[ωB97M-V//ωB97X-D3(BJ)] gas-phase dissociation AcOnBu⁻ (in loosely held pieces) → CH3CH2CH2CH2O⁻ + CH3CO, parent molecule: butyl acetate (remark: not checked against measurements; the ion is at best metastable): ΔE_diss(0 K) = 2.30 eV
[ωB97M-V//ωB97X-D3(BJ)] fragmentation of gaseous InH2(OH)⁺ to InH(OH)⁺ and a neutral H atom (remark: not checked against measurements): ΔE_diss(0 K) = 0.29 eV
[ωB97M-V//ωB97X-D3(BJ)] the gas-phase dissociation SiCl(NH3)⁺ → Si(NH3)⁺ + Cl (remark: not checked against measurements): ΔE_diss(0 K) = 4.66 eV
[ωB97M-V//ωB97X-D3(BJ)] O⁻ + FeF2 dissociation channel of isolated FeOF2⁻ (remark: not checked against measurements; unsure, as CCSD(T) disagrees; the double hybrid and the other functionals disagree): ΔE_diss(0 K) = 4.21 eV
[ωB97M-V//ωB97X-D3(BJ)] gas-phase dissociation MnCp(OH)⁺ → Mn(OH) + Cp⁺ (remark: not checked against measurements): ΔE_diss(0 K) = 3.90 eV
[ωB97M-V//ωB97X-D3(BJ)] reaction WSCl2⁺(g) → WSCl(g) + Cl⁺(g) (remark: not checked against measurements): ΔE_diss(0 K) = 9.18 eV
[ωB97M-V//ωB97X-D3(BJ)] gas-phase dissociation Si(iBu)F2⁻ → Si(iBu)F + F⁻ (remark: not checked against measurements): ΔE_diss(0 K) = 3.48 eV
[ωB97M-V//ωB97X-D3(BJ)] gas-phase fragmentation of precursor ion TaCl4(O2CH)⁺ to product ion TaCl4⁺ and neutral O2CH (remark: not checked against measurements): ΔE_diss(0 K) = 1.22 eV
[ωB97M-V//ωB97X-D3(BJ)] fragmentation of gaseous V(O)H⁺ to VO⁺ and a neutral H atom (remark: not checked against measurements): ΔE_diss(0 K) = 1.56 eV
[ωB97M-V//ωB97X-D3(BJ)] the gas-phase dissociation BHFCl⁺ → BHCl + F⁺ (remark: not checked against measurements): ΔE_diss(0 K) = 12.79 eV
[ωB97M-V//ωB97X-D3(BJ)] gas-phase dissociation TiCp2Cl⁺ → TiCpCl⁺ + Cp (remark: not checked against measurements): ΔE_diss(0 K) = 3.46 eV
[ωB97M-V//ωB97X-D3(BJ)] the gas-phase dissociation CHCl⁻ → CH⁻ + Cl (remark: not checked against measurements): ΔE_diss(0 K) = 4.03 eV